At the r²SCAN+rVV10 level, tetragonal Cu2MoSe4 (I-42m, #121) shows a lattice parameter along the a axis of 5.502 Å, a unit-cell parameter c of 10.73 Å, a density of 5.510 g cm⁻³, a mean NN distance of 2.374 Å and a mean interlayer distance of 5.366 Å. At the DFT (r2SCAN) level, cubic Ca3ZnN (Pm-3m, #221) shows a lattice parameter along the a axis of 4.869 Å. According to r²SCAN+rVV10, substitutional Na on the W site in 2H-WTe2 (1 out of 8) has a lattice parameter along the a axis of 3.552 Å, a unit-cell parameter c of 14.56 Å, an average distance from the impurity site to the 6 nearest atoms of 2.929 Å and a ΔV_atom/V_atom of 3.201 %. According to DFT (r2SCAN), substitutional Ta on the Nb site (site 3 of 4) in monoclinic Nb4IrPd3Si4 (Pm, #6) (1 out of 8) has a lattice parameter along the a axis of 6.445 Å, a b-axis lattice constant of 3.770 Å, a unit-cell parameter c of 7.394 Å, an average distance from the impurity site to the 13 nearest atoms of 2.889 Å and a ΔV_atom/V_atom of -0.124 %. According to DFT (r2SCAN), monoclinic La4SnSbSe2 (P2/m, #10) has a lattice parameter along the a axis of 7.743 Å, a b-axis lattice constant of 4.518 Å and a unit-cell parameter c of 7.825 Å. At the DFT (r2SCAN) level, Ti substituting for Ru in B20 RuGe (P213) (1 in 16) shows a lattice parameter along the a axis of 4.861 Å, an average distance from the impurity site to the 13 nearest atoms of 2.778 Å and a ΔV_atom/V_atom of 0.453 %. At the DFT (PBEsol) level, orthorhombic Ca3FeN3 (Cmcm, #63) shows a lattice parameter along the a axis of 8.331 Å, a b-axis lattice constant of 9.941 Å, a unit-cell parameter c of 4.955 Å, a density of 3.531 g cm⁻³, a mean NN distance of 2.014 Å and a shortest nearest-neighbor distance of 1.759 Å. According to DFT (r2SCAN), rhombohedral Ba2PtSi (R3m, #160) has a lattice parameter along the a axis of 4.364 Å, a unit-cell parameter c of 27.13 Å, a density of 5.543 g cm⁻³, a mean NN distance of 2.921 Å and a shortest nearest-neighbor distance of 2.519 Å. According to DFT (r2SCAN), substitutional Ti on the Ta site (12-fold site) in tetragonal Ta3B2 (P4/mbm, #127) (1 out of 18) has a lattice parameter along the a axis of 6.169 Å, a unit-cell parameter c of 3.284 Å, an average distance from the impurity site to the 12 nearest atoms of 2.697 Å and a ΔV_atom/V_atom of -0.532 %. At the DFT (r2SCAN) level, substitutional Bi on the Zn site in orthorhombic Sr2ZnS3 (Pnma, #62) (1 out of 8) shows a lattice parameter along the a axis of 8.485 Å, a b-axis lattice constant of 4.128 Å, a unit-cell parameter c of 16.64 Å, an average distance from the impurity site to the 4 nearest atoms of 2.734 Å and a ΔV_atom/V_atom of 2.671 %. According to DFT (r2SCAN), Se substituting for O (next to 2 Mg and 2 V) in MgV2O4 (Imma) (1 in 16) has a lattice parameter along the a axis of 6.025 Å, a b-axis lattice constant of 6.022 Å, a unit-cell parameter c of 8.513 Å, an average distance from the impurity site to the 4 nearest atoms of 2.394 Å and a ΔV_atom/V_atom of 5.127 %. According to hybrid DFT (HSE06), monoclinic Ca5N2S2 (C2/m, #12) has a lattice parameter along the a axis of 13.06 Å, a b-axis lattice constant of 4.603 Å, a unit-cell parameter c of 7.548 Å, a density of 2.610 g cm⁻³, a mean NN distance of 2.478 Å and an average distance between S and its 7 nearest neighbours of 2.893 Å. At the DFT (r2SCAN) level, tetragonal ordered Zr0.75Ti0.25N (I4/mmm, #139) shows a lattice parameter along the a axis of 4.521 Å, a unit-cell parameter c of 9.006 Å, a density of 6.812 g cm⁻³, a mean NN distance of 2.237 Å and a shortest nearest-neighbor distance of 2.210 Å. At the DFT (r2SCAN) level, substitutional Mn on the Cu site in double perovskite Sr2IrCuO6 (1 out of 5) (remark: not the ground state) shows a lattice parameter along the a axis of 5.396 Å, a unit-cell parameter c of 8.388 Å, an average distance from the impurity site to the 4 nearest atoms of 1.906 Å and a ΔV_atom/V_atom of -0.087 %. According to DFT (r2SCAN), rhombohedral BaSr2Cu (R3m, #160) has a lattice parameter along the a axis of 4.457 Å and a unit-cell parameter c of 32.74 Å. According to DFT (r2SCAN), substitutional Al on the Zn site (site 4 of 7) in monoclinic ordered Mg0.125Zn0.875S0.625Te0.375 (Cm, #8) (1 out of 14) has a lattice parameter along the a axis of 27.22 Å, a b-axis lattice constant of 4.067 Å, a unit-cell parameter c of 6.990 Å, an average distance from the impurity site to the 4 nearest atoms of 2.446 Å and a ΔV_atom/V_atom of 0.760 %. According to DFT (r2SCAN), substitutional Ta on the W site in alpha-WP2 (1 out of 12) has a lattice parameter along the a axis of 8.513 Å, a b-axis lattice constant of 3.203 Å, a unit-cell parameter c of 7.465 Å, an average distance from the impurity site to the 11 nearest atoms of 2.711 Å and a ΔV_atom/V_atom of 0.742 %. According to DFT (r2SCAN), monoclinic La8PtAu2 (C2/m, #12) has a lattice parameter along the a axis of 19.35 Å, a b-axis lattice constant of 5.261 Å, a unit-cell parameter c of 7.055 Å, a density of 8.317 g cm⁻³, a mean NN distance of 3.053 Å and a β angle of the conventional unit cell of 109.0 deg. At the DFT (r2SCAN) level, substitutional In on the Si site in trigonal Zr6FeSi2 (P31m, #157) (1 out of 6) shows a lattice parameter along the a axis of 7.630 Å, a unit-cell parameter c of 3.493 Å, an average distance from the impurity site to the 9 nearest atoms of 3.008 Å and a ΔV_atom/V_atom of 2.056 %. At the DFT (r2SCAN) level, substitutional Be on the B site (site 1 of 4) in β-B3Si (1 out of 48) shows a lattice parameter along the a axis of 8.322 Å, a b-axis lattice constant of 12.59 Å, a unit-cell parameter c of 6.247 Å, an average distance from the impurity site to the 6 nearest atoms of 1.948 Å and a ΔV_atom/V_atom of 0.425 %. According to DFT (PBEsol), monoclinic ZnN6 (C2, #5) has a lattice parameter along the a axis of 11.04 Å, a b-axis lattice constant of 5.579 Å and a unit-cell parameter c of 7.108 Å. According to DFT (r2SCAN), In4GaAl3Sb8 (Cm) has a lattice parameter along the a axis of 14.89 Å, a b-axis lattice constant of 4.494 Å, a unit-cell parameter c of 15.58 Å and a β angle of the conventional unit cell of 99.97 deg. At the DFT (r2SCAN) level, L12 VIr3 shows a lattice parameter along the a axis of 3.809 Å, a density of 18.85 g cm⁻³, a mean NN distance of 2.694 Å and a shortest nearest-neighbor distance of 2.694 Å. In the lab, it shows a = 3.812 Å (L1_2). According to DFT (r2SCAN), monoclinic ordered HgGeP1.5As0.5 (C2, #5) has a lattice parameter along the a axis of 12.41 Å, a b-axis lattice constant of 5.775 Å and a unit-cell parameter c of 5.807 Å.